Computed values

1. Ta$_5$MoN$_6$ (P$\bar{6}$m2), (0001) in-plane biaxial strain of +2.4%, no out-of-plane cell relaxation: r2SCAN meta-GGA mean distance to the closest neighbouring atom 2.250 Å, d$_{min}$(Mo–first shell) 2.239 Å, d$_{max}$ from Mo to its first coordination shell 2.239 Å
2. Mn3Ni9Ga4 (P4/mmm), +1.6% biaxial strain in the (001) plane, other dimensions held: DFT (PBE) mean distance to the closest neighbouring atom 2.540 Å, d$_{min}$(Ga–first shell) 2.538 Å, d$_{max}$ from Ga to its first coordination shell 2.729 Å
3. rutile VO2 (P42/mnm), +2.25% biaxial strain in the (110) plane, other dimensions held: DFT (PBEsol) mean distance to the closest neighbouring atom 1.929 Å, d$_{min}$(V–first shell) 1.921 Å, d$_{max}$ from V to its first coordination shell 1.980 Å
4. TiMoC2 (P4/mmm), on the lattice of TiZrC2: DFT (PBEsol) mean distance to the closest neighbouring atom 2.246 Å, average distance from the Mo site to its 6 nearest neighbors 2.253 Å
5. AgCuHgI$_4$ (P222), (001) in-plane biaxial strain of +2%, no out-of-plane cell relaxation: DFT (PBE) mean distance to the closest neighbouring atom 2.721 Å, d$_{min}$(Ag–first shell) 2.880 Å, d$_{max}$ from Ag to its first coordination shell 2.880 Å
6. TaWCN (Cm), on the lattice of TaNbCN: DFT (PBE) mean distance to the closest neighbouring atom 2.216 Å, average distance from the W site to its 6 nearest neighbors 2.249 Å
7. SnBi$_2$Te$_4$ (I$\bar{4}$m2), in the GeBi$_2$Te$_4$ lattice: DFT (PBEsol) mean distance to the closest neighbouring atom 3.024 Å, average distance from the Sn site to its 6 nearest neighbors 3.037 Å
8. BaGaGeH (P3m1), +4.5% biaxial strain in the (11-20) plane: DFT (PBE) (remark: doubtful) mean distance to the closest neighbouring atom 2.195 Å, d$_{min}$(Ga–first shell) 1.778 Å, d$_{max}$ from Ga to its first coordination shell 1.778 Å
9. RuCoNi (P21/m), +1.5% biaxial strain in the (100) plane, other dimensions held: DFT (PBEsol) mean distance to the closest neighbouring atom 2.503 Å, d$_{min}$(Co–first shell) 2.502 Å, d$_{max}$ from Co to its first coordination shell 2.594 Å
10. ordered Mg$_{0.2}$Zn$_{0.8}$Se (R3m), in the CdZn$_4$Se$_5$ lattice: DFT (PBEsol) mean distance to the closest neighbouring atom 2.465 Å, average distance from the Mg site to its 4 nearest neighbors 2.546 Å
11. orthorhombic SnGeSc₄Te₈ (C222), +3% biaxial strain in (001), no Poisson relaxation: DFT (PBE) mean distance to the closest neighbouring atom 2.949 Å, d$_{min}$(Ge–first shell) 2.953 Å, d$_{max}$ from Ge to its first coordination shell 3.158 Å
12. Ru$_2$PtNi (P4mm), (001) in-plane biaxial strain of +2.4%, no out-of-plane cell relaxation: DFT (PBE) mean distance to the closest neighbouring atom 2.657 Å, d$_{min}$(Ni–first shell) 2.661 Å, d$_{max}$ from Ni to its first coordination shell 2.761 Å